DFT results

formula & space group & functional & result \\
\hline
Cu3Ga3Se4Br4 & P-4 & r2SCAN, averaged at 300 K & mean hole mass 1.64 mₑ \\
Mn4Se3S & Pmm2 & r2SCAN+rVV10, averaged at 300 K & mean hole mass 0.42 mₑ \\
HgZnS2 & Pmc2_1 & r2SCAN+rVV10, averaged at 300 K & mean hole mass 0.67 mₑ \\
SrLaCrS4 & I4mm & r2SCAN+rVV10, averaged at 300 K & mean hole mass 1.66 mₑ \\
Tl2HgGeS4 & I-42m & r2SCAN, averaged at 300 K & mean hole mass 0.96 mₑ \\
LiSH & R3m & r2SCAN+rVV10, averaged at 300 K & mean hole mass 1.37 mₑ \\
CaThN2 & I41/amd & a calculation of effective masses (r2SCAN on HSE06's structure, without spin-orbit coupling) & mean hole mass 0.93 mₑ; density-of-states mass of the electrons 0.52 mₑ; electron mass in the lightest direction 0.31 mₑ; electron mass in the heaviest direction 1.50 mₑ; electrons' distance to the next band at their edge 2.29 eV; density-of-states mass of the holes in r2SCAN 4.44 mₑ \\
K2SrTa2O7 & I4/mmm & a calculation of effective masses (r2SCAN on HSE06's structure, without spin-orbit coupling) & mean hole mass 3.90 mₑ; density-of-states mass of the electrons 1.14 mₑ; electron mass in the lightest direction 0.31 mₑ; electrons' distance to the next band at their edge 0.11 eV; density-of-states mass of the holes 6.98 mₑ; hole mass in the lightest direction 2.68 mₑ \\
LaHI2 & R3m & r2SCAN+rVV10, averaged at 300 K & mean hole mass 1.62 mₑ \\
LuInGa2O6 & P31m & r2SCAN, averaged at 300 K & mean hole mass 5.69 mₑ \\
Mn2PbAs2 & P-3m1 & r2SCAN+rVV10, averaged at 300 K & mean hole mass 0.71 mₑ \\
CuHS & P-3m1 & r2SCAN+D4, averaged at 300 K & mean hole mass 0.72 mₑ \\